Computed values

According to PBE0-D3(BJ)/SMD//B3LYP-D4, the aqueous oxidation of the Ge-Si bond of Ge(OSiH3)(SiH3)2-SiH3 (a cluster model of SiGe under its native oxide) by HO2⁻ (3 further explicit waters, etchant at 1 mol/L, multistep oxidation) (remark: this method missed its lab check; the change with temperature is unreliable; ωB97M-V's barriers for Ge and SiGe are far above those from measured etch rates) has a log10 of the Eyring rate per bond in s⁻¹ (80 °C, 1 mol/L of etchant) of 7.7.
According to ωB97M-V/C-PCM//B3LYP-D4, the reaction of the OH⁻ anion with Y(OH)2(H2O)–OY(OH)2(H2O) (model compound for Y2O3) that cleaves the Y–O linkage in water (3 extra explicit H2O, [etchant] = 1 M, hydrolysis pathway) (remark: this method missed its lab check; the change with temperature is unreliable; the metal has fewer neighbors than in many solids, so may react far more easily than its film; the metal may hold too few waters; ωB97M-V's barriers on metals are below measured ones; forms with a further bridge, which can be much lower, were left out) has a log10 of the Eyring rate per bond in s⁻¹ (80 °C, 1 mol/L of etchant) of 5.4.
At the r²SCAN-D4/SMD//B3LYP-D4 level, the reaction of the OH⁻ anion with Sc(OH)F(H2O)–OSc(OH)2(H2O) (model compound for Sc2O3) that cleaves the Sc–O linkage in water (3 extra explicit H2O, [etchant] = 1 M, hydrolysis pathway) (remark: this method missed its lab check; the change with temperature is unreliable; the metal has fewer neighbors than in many solids, so may react far more easily than its film; the metal may hold too few waters; ωB97M-V's barriers on metals are below measured ones; forms with a further bridge, which can be much lower, were left out) shows a log10 of the Eyring rate per bond in s⁻¹ (80 °C, 1 mol/L of etchant) of 7.0.
According to r²SCAN-D4/SMD//B3LYP-D4, the aqueous cleavage of the In-N bond of In(OH)2(H2O)-NHIn(OH)2(H2O) (a cluster model of InN) by OH⁻ (3 further explicit waters, etchant at 1 mol/L, hydrolysis) (remark: this method missed its lab check; the change with temperature is unreliable; the metal has fewer neighbors than in many solids, so may react far more easily than its film; the metal may hold too few waters; ωB97M-V's barriers on metals are below measured ones; forms with a further bridge, which can be much lower, were left out) has a log10 of the Eyring rate per bond in s⁻¹ (80 °C, 1 mol/L of etchant) of 4.8.
According to r²SCAN-D4/SMD//B3LYP-D4, the aqueous cleavage of the Ge-O bond of Ge(OH)3-OSiH3 (a cluster model of SiGe's oxide) by H2O2 (keeping its O-O bond) (associative pathway, 3 additional explicit waters, etchant concentration 1 mol/L) (remark: this method missed its lab check; the change with temperature is unreliable) has a log10 of the Eyring rate per bond in s⁻¹ (80 °C, 1 mol/L of etchant) of 3.1.
According to DLPNO-CCSD(T)/CBS//B3LYP-D4 plus ωB97M-V/SMD solvation, the oxidative reaction between the HO2⁻ ion and the Ge–H bond of GeH(SiH3)F–H (model cluster for SiGe) in aqueous medium (3 additional explicit water molecules, 1 M etchant, stepwise oxidation) (remark: this method missed its lab check; the change with temperature is unreliable; ωB97M-V's barriers for Ge and SiGe are far above those from measured etch rates) has a log10 of the Eyring rate per bond in s⁻¹ (80 °C, 1 mol/L of etchant) of -2.3.
At the PBE0-D3(BJ)/SMD//B3LYP-D4 level, the aqueous cleavage of the Si-N bond of Si(OH)3-NHSiH3 (a cluster model of silicon nitride) by two HF (3 further explicit waters, etchant at 1 mol/L, its parts already together, associative path) (remark: this method missed its lab check; the change with temperature is unreliable; ωB97M-V's Si-N barriers are far below those from measured etch rates) shows a log10 of the Eyring rate per bond in s⁻¹ (80 °C, 1 mol/L of preassociated etchant) of 5.6.
At the DLPNO-CCSD(T)/CBS//B3LYP-D4 plus ωB97M-V/SMD solvation level, the reaction of the HF2⁻ anion with Si(OSiH3)(OH)F–OSiH3 (model compound for SiO2) that cleaves the Si–O linkage in water (associative pathway, 3 additional explicit waters, etchant concentration 1 mol/L) (remark: this method missed its lab check; the change with temperature is unreliable) shows a log10 of the Eyring rate per bond in s⁻¹ (80 °C, 1 mol/L of etchant) of 3.8.
At the ωB97M-V/C-PCM//B3LYP-D4 level, the aqueous cleavage of the Si-O bond of Si(OH)3-OSiH3 (a cluster model of SiO2) by H3PO4 with H3O⁺ (3 further explicit waters, etchant at 1 mol/L, its parts already together, associative path) (remark: this method missed its lab check; the change with temperature is unreliable; a lower path may exist) shows a log10 of the Eyring rate per bond in s⁻¹ (80 °C, 1 mol/L of preassociated etchant) of -0.6 and a log10 of the Eyring rate per bond in s⁻¹ (160 °C, 1 mol/L of preassociated etchant) of -0.1.
According to ωB97M-V/C-PCM//B3LYP-D4, the breaking of the Hf-O bond in a cluster model of HfO2, Hf(OH)2F-OHf(OH)3, on reaction with H3PO4 in the aqueous phase (1 M etchant, 3 more waters treated explicitly, bond from the metal to the incoming group forms first) (remark: this method missed its lab check; the change with temperature is unreliable; the metal has fewer neighbors than in many solids, so may react far more easily than its film; the metal may hold too few waters; ωB97M-V's barriers on metals are below measured ones; forms with a further bridge, which can be much lower, were left out) has a log10 of the Eyring rate per bond in s⁻¹ (80 °C, 1 mol/L of etchant) of -0.3 and a log10 of the Eyring rate per bond in s⁻¹ (160 °C, 1 mol/L of etchant) of 2.3.
According to r²SCAN-D4/SMD//B3LYP-D4, HF/HCl-induced Si–O scission in Si(OH)2F-OSi(OH)3 (a cluster mimicking SiO2) in aqueous medium (3 additional explicit water molecules, 1 M preassociated etchant, associative pathway) (remark: this method missed its lab check; the change with temperature is unreliable) has a log10 of the Eyring rate per bond in s⁻¹ (80 °C, 1 mol/L of preassociated etchant) of 6.2.
According to r²SCAN-D4/SMD//B3LYP-D4, the aqueous cleavage of the Si-Si bond of Si(SiH3)2(OH)-SiH3 (a cluster model of silicon) by HF2⁻ with NH4⁺ (3 further explicit waters, etchant at 1 mol/L, its parts already together, associative path) (remark: this method missed its lab check; the change with temperature is unreliable) has a log10 of the Eyring rate per bond in s⁻¹ (80 °C, 1 mol/L of preassociated etchant) of -2.0.
According to DLPNO-CCSD(T)/CBS//B3LYP-D4 plus ωB97M-V/SMD solvation, aqueous Si-C hydrolysis of low-k OSG (cluster model SiF3-CH3) (no further explicit waters, etchant at 1 mol/L, direct path with no adduct) (remark: this method missed its lab check; the change with temperature is unreliable) has a log10 of the Eyring rate per bond in s⁻¹ (80 °C, in pure water) of -18.6 and a log10 of the Eyring rate per bond in s⁻¹ (160 °C, in pure water) of -13.6.
According to PBE0-D3(BJ)/SMD//B3LYP-D4, the W–O bond-breaking step in the wet etching of WO3 (modeled by the WO2(OH)-OWO2OH cluster) by CH3COOH(aq) (1 M etchant, 3 more waters treated explicitly, bond from the metal to the incoming group forms first) (remark: this method missed its lab check; the change with temperature is unreliable; rough, as its top isn't a saddle; the metal has fewer neighbors than in many solids, so may react far more easily than its film; the metal may hold too few waters; ωB97M-V's barriers on metals are below measured ones; forms with a further bridge, which can be much lower, were left out) has a log10 of the Eyring rate per bond in s⁻¹ (80 °C, 1 mol/L of etchant) of 5.2.
According to ωB97M-V/C-PCM//B3LYP-D4, the aqueous cleavage of the Zn-O bond of Zn(OH)(H2O)2-OZn(OH)(H2O)2 (a cluster model of an oxide of In, Ga, Zn or Sn, such as IGZO or ITO) by two HF (with 3 extra waters treated explicitly, 1 mol L⁻¹ preassembled etchant, metal first coordinates the incoming group) (remark: this method missed its lab check; the change with temperature is unreliable; the metal has fewer neighbors than in many solids, so may react far more easily than its film; the metal may hold too few waters; ωB97M-V's barriers on metals are below measured ones; forms with a further bridge, which can be much lower, were left out) has a log10 of the Eyring rate per bond in s⁻¹ (80 °C, 1 mol/L of preassociated etchant) of 7.0.
At the ωB97M-V/C-PCM//B3LYP-D4 level, the aqueous reaction Zr(OH)3-OSi(OH)3 + HCl (Zr–O cleavage, Zr silicate cluster model) (with 3 extra waters treated explicitly, 1 mol L⁻¹ preassembled etchant, metal first coordinates the incoming group) (remark: this method missed its lab check; the change with temperature is unreliable; the vibrations don't confirm a saddle; the metal has fewer neighbors than in many solids, so may react far more easily than its film; the metal may hold too few waters; ωB97M-V's barriers on metals are below measured ones; forms with a further bridge, which can be much lower, were left out) shows a log10 of the Eyring rate per bond in s⁻¹ (80 °C, 1 mol/L of preassociated etchant) of 0.2.